SCAN predicts that Al₅CoTi (P4/mmm, no. 123) has a formation energy per atom of -0.45 eV per atom.